Computed values

1. amorphous In-Zn oxide (In:Zn = 5:1), O atom (neighbours In at 2.09 Å (which has 5 O), In at 2.10 Å (5 O), In at 2.27 Å (6 O), In at 2.34 Å (5 O); 2.43 Å from the defect) at an O vacancy holding one H (charge -1; as H on metal; the missing O was bonded to 4 In; nearest metals In at 2.0 Å, In at 2.2 Å, In at 2.3 Å, In at 2.4 Å and Zn at 3.3 Å): r2SCAN ΔSCF (remark: not checked against measurements; a learned potential made the glass; it may ionize in a larger cell; metals trap two of the electrons, and in HSE06 such forms are almost never as stable as charge +1; without the cell's charged background, about 0.2 eV higher per unit of positive charge) core-electron binding energy shift ΔCEBE of O 1s from the O mean in the defect-free film 0.04 eV
2. α-cristobalite SiO2(101) surface with 4.9 single silanol groups per nm², O atom (in C12H14O3Y; bonded to O and C; one of 2 alike) of the adsorbed product of the step O-Y(MeCp)2* + O3 → O-Y(MeCp)(MeCpO3)* (earlier: Y(MeCp)3 binds at O-H and loses MeCp as MeCpH), adsorption density 0.61 nm⁻²: PBEsol ΔSCF on r2SCAN+rVV10 geometries (remark: not checked against measurements; the product may have lower forms; less sure, as electrons probably drifted into a level that the hole pulls down) chemical shift ΔEb of the oxygen 1s binding energy relative to oxygen bonded to oxygen in O3 vapour -3.04 eV
3. hydroxylated hexagonal La2O3(0001), with 10.0 OH per nm², surface O atom (bonded to O and 5 La; 3.5 Å below the adsorbate-free surface's top heavy atom) beside reacted F2 (split into 2 × F (on La)), coverage 0.83 per nm²: HSE06 ΔSCF on r2SCAN+rVV10 geometries (remark: its lab check passed, but had no case like this; one of several forms of this termination; the surface is metastable, as it has a lower form; the substrate's O line converged slowly; other products may be lower; a little less sure, as it converged slowly) XPS chemical shift of O 1s from the substrate component 3.17 eV
4. tetragonal SrTiO3 in #140, Cr substitutional on Ti (Cr_{Ti}), charge +2, atom: O with 1 Cr at 1.71 Å, 1 Ti at 2.21 Å and 4 Sr at 2.78 to 2.84 Å, 1.7 Å from the defect: r2SCAN ΔSCF (remark: such values missed their lab check; metastable, as the same atoms form a lower defect; less sure, as charge may have moved towards the hole) O 1s core-level shift relative to the same site in the perfect crystal 0.95 eV, O 1s core-level binding energy shift relative to the average over O sites in the perfect crystal 0.96 eV, core-hole screening component of the oxygen 1s XPS chemical shift vs. the same crystallographic site in the defect-free crystal -0.71 eV
5. amorphous InGaZnO4 (a-InGaZnO4), O atom (neighbours In at 2.08 Å (which has 5 O), In at 2.12 Å (4 O), In at 2.38 Å (4 O); H at 2.25 Å; 2.16 Å from the defect) at an O vacancy with one H 3.5 Å away (charge -1; as H on metal; the missing O was bonded to 3 In and 1 Ga; the metals nearest to the vacant site are In at 1.6 Å, In at 1.8 Å, In at 2.2 Å, Zn at 3.5 Å and Ga at 3.6 Å): HSE06 ΔSCF on r2SCAN geometries (remark: not checked against measurements; a learned potential made the glass; metals trap two of the electrons, and in HSE06 such forms are almost never as stable as charge +1; without the cell's charged background, about 0.2 eV higher per unit of positive charge) core-electron binding energy shift ΔCEBE of O 1s from the O mean in the defect-free film -1.27 eV
6. amorphous In-Ga mixed oxide with a molar In-to-Ga ratio of 2:1, O atom (neighbours Ga at 1.95 Å (which has 5 O), In at 2.13 Å (6 O), In at 2.16 Å (6 O), In at 2.22 Å (6 O)), no defects, quench #7: r2SCAN ΔSCF (remark: not checked against measurements; a learned potential made the glass) core-electron binding energy shift ΔCEBE of O 1s from the O mean in the defect-free film 0.19 eV
7. amorphous In-Ga mixed oxide with a molar In-to-Ga ratio of 1:2, O atom (neighbours Ga at 1.86 Å (which has 4 O), Ga at 1.89 Å (5 O), In at 2.10 Å (5 O); 2.72 Å from the defect) at an O vacancy (charge 0; the missing O was bonded to 2 Ga; nearest metals Ga at 1.6 Å, Ga at 1.7 Å, Ga at 2.6 Å, In at 3.3 Å and In at 3.5 Å): LAK ΔSCF on r2SCAN geometries (remark: not checked against measurements; a learned potential made the glass) core-electron binding energy shift ΔCEBE of O 1s from the O mean in the defect-free film 0.12 eV
8. amorphous ZrO2 on amorphous Al2O3, O atom (bonded to 3 Zr at 2.02 to 2.12 Å; 2.7 Å from the defect's centre; 4.3 Å into the amorphous ZrO2 from the interface) at an O vacancy (charge +1; spin moment 1 μB; 5.6 Å into the amorphous ZrO2 from the interface) in a stack: r2SCAN ΔSCF on HSE06 geometries (remark: atoms' shifts narrowly missed their lab check; one small model of the interface; the mean of any spin-split line; includes a wider rearrangement of the stack) O 1s binding energy shift with respect to the same atom without the defect 0.15 eV
9. monoclinic HfO2 in P21/c, Ti on Hf's site next to interstitial N, charge +1, atom: O with 1 N at 1.44 Å, 2 Hf at 2.15 to 2.39 Å and 1 Ti at 2.17 Å, 1.4 Å from the defect: r2SCAN ΔSCF (remark: such values missed their lab check) O 1s core-level shift relative to the same site in the perfect crystal 2.35 eV, O 1s core-level binding energy shift relative to the average over O sites in the perfect crystal 2.11 eV, initial-state term of ΔEB(O 1s) (defective minus perfect crystal, same site) 2.48 eV, core-hole screening component of the oxygen 1s XPS chemical shift vs. the same crystallographic site in the defect-free crystal -0.13 eV
10. amorphous In-Ga-Zn oxide (In:Ga:Zn = 1:2:1), O atom (of a hydroxyl; neighbours Ga at 2.09 Å (which has 5 O), In at 2.13 Å (6 O), In at 2.48 Å (5 O); H at 0.964 Å; 0.96 Å from the defect) at interstitial H (charge -1; as a hydroxyl; nearest metals Ga at 2.3 Å, Ga at 2.4 Å, In at 2.5 Å, Ga at 2.6 Å and In at 2.9 Å): LAK ΔSCF on r2SCAN geometries (remark: a learned potential made the glass; metals trap two of the electrons, and in HSE06 such forms are almost never as stable as charge +1; includes a lasting rearrangement of the glass; without the cell's charged background, about 0.2 eV higher per unit of positive charge) core-electron binding energy shift ΔCEBE of O 1s from the O mean in the defect-free film 0.95 eV
11. amorphous 2:3:1 indium-gallium-zinc oxide, O atom (neighbours Ga at 1.80 Å (which has 5 O), In at 2.03 Å (6 O), In at 2.11 Å (6 O); 3.92 Å from the defect) at an O vacancy (charge 0; the missing O was bonded to 1 In, 1 Ga and 2 Zn; nearest metals Ga at 1.3 Å, Zn at 1.8 Å, Zn at 1.9 Å, In at 2.4 Å and In at 3.3 Å): r2SCAN ΔSCF (remark: not checked against measurements; a learned potential made the glass) core-electron binding energy shift ΔCEBE of O 1s from the O mean in the defect-free film -1.06 eV
12. amorphous Ga-Zn oxide (Ga:Zn = 5:1), O atom (of a hydroxyl; neighbours Ga at 1.89 Å (which has 4 O), Ga at 2.10 Å (6 O); H at 0.967 Å; 0.97 Å from the defect) at interstitial H (charge -1; as a hydroxyl; nearest metals Ga at 2.4 Å, Ga at 2.5 Å, Ga at 2.8 Å, Ga at 3.0 Å and Ga at 3.2 Å): r2SCAN ΔSCF (remark: a learned potential made the glass; metals trap two of the electrons; includes a lasting rearrangement of the glass; without the cell's charged background, about 0.2 eV higher per unit of positive charge) core-electron binding energy shift ΔCEBE of O 1s from the O mean in the defect-free film 0.70 eV
13. amorphous SiO2 capped with amorphous Al2O3, O atom (bonded to 1 H at 0.97 Å and 2 Si at 1.71 to 1.76 Å; bonded to the added H; 2.3 Å into the amorphous SiO2 from the interface) at interstitial H (charge +1; 3.3 Å into the amorphous SiO2 from the interface) in a stack: r2SCAN ΔSCF on HSE06 geometries (remark: atoms' shifts narrowly missed their lab check; one small model of the interface; includes this model's interface dipole) O 1s BE shift (reference: mean peak position inside the amorphous Al2O3, defect absent) 4.44 eV
14. amorphous In-Ga mixed oxide with a molar In-to-Ga ratio of 1:1, O atom (neighbours Ga at 1.91 Å (which has 4 O), Ga at 1.95 Å (4 O), Ga at 2.05 Å (5 O), Ga at 2.23 Å (5 O); 2.84 Å from the defect) at an O vacancy with one H 2.1 Å away (charge -1; as H on metal; the missing O was bonded to 3 Ga; the metals nearest to the vacant site are Ga at 1.7 Å, In at 1.7 Å, Ga at 2.7 Å, Ga at 3.3 Å and Ga at 3.4 Å): r2SCAN ΔSCF (remark: not checked against measurements; a learned potential made the glass; metals trap two of the electrons, and in HSE06 such forms are almost never as stable as charge +1; includes a lasting rearrangement of the glass; without the cell's charged background, about 0.2 eV higher per unit of positive charge) core-electron binding energy shift ΔCEBE of O 1s from the O mean in the defect-free film 1.25 eV